DFT results

DFT (PBEsol) gives tetragonal BaCu2Se2 (barium copper selenide) (space group I4/mmm, no. 139) (under biaxial strain of -0.5% in the (001) plane) an energy relative to the unstrained cell of 0.386 meV/atom and a mean in-plane stress, positive in tension of -0.545 GPa.
DFT (PBE) gives β-BaCu2S2 (under biaxial strain of +3% in the (001) plane) an energy relative to the unstrained cell of 11.35 meV/atom and a mean in-plane stress, positive in tension of 3.037 GPa.
PET-OMat-S (machine-learned potential) gives tetragonal B2NAs (space group P-4m2, no. 115) (under biaxial strain of +2% in the (001) plane) an energy relative to the unstrained cell of 10.94 meV/atom and a mean in-plane stress, positive in tension of 8.667 GPa.
GFN1-xTB (tight binding) predicts that α-Sn (under biaxial strain of +1.6% in the (110) plane) has an energy relative to the unstrained cell of 5.554 meV/atom and a mean in-plane stress, positive in tension of 1.522 GPa.
rigid-ion Morse (force field) predicts that wurtzite ZnO (space group P63mc, no. 186) (under biaxial strain of -1.5% in the (0001) plane) has an energy relative to the unstrained cell of 3.272 meV/atom and a mean in-plane stress, positive in tension of -3.078 GPa.
PBE+D3 gives zinc blende GaSb (under biaxial strain of +1.5% in the (110) plane) an energy relative to the unstrained cell of 3.918 meV/atom and a mean in-plane stress, positive in tension of 1.512 GPa.
PET-OMAD-S (machine-learned potential) gives cubic Mg3NF3 (space group Pm-3m, no. 221) (under biaxial strain of +2.4% in the (111) plane, other dimensions fixed) an energy relative to the unstrained cell of 10.35 meV/atom and a mean in-plane stress, positive in tension of 6.185 GPa.
DFT-LDA gives zinc blende BeS (+0.5% [110] uniaxial strain) an energy relative to the unstrained cell of 0.190 meV/atom and a uniaxial stress, positive in tension of 0.877 GPa.
MEAM (force field) gives 2H-AlN (under biaxial strain of +1.5% in the (0001) plane) an energy relative to the unstrained cell of 4.934 meV/atom and a mean in-plane stress, positive in tension of 4.763 GPa.
GFN1-xTB (tight binding) predicts that zinc blende GaAs (space group F-43m, no. 216) ([110]–[001] shear strain: +2.25%) has an energy relative to the unstrained cell of 1.341 meV/atom and a shear stress of 0.813 GPa.
PET-OMat-S (machine-learned potential) gives tetragonal AlB2N3 (space group I-4m2, no. 119) (under biaxial strain of -1% in the (100) plane) an energy relative to the unstrained cell of 3.648 meV/atom and a mean in-plane stress, positive in tension of -7.926 GPa.
PET-OMat-S (machine-learned potential) predicts that rhombohedral ordered In0.5Ga0.5N (space group R-3m, no. 166) (under biaxial strain of -2% in the (0001) plane) has an energy relative to the unstrained cell of 11.94 meV/atom and a mean in-plane stress, positive in tension of -8.798 GPa.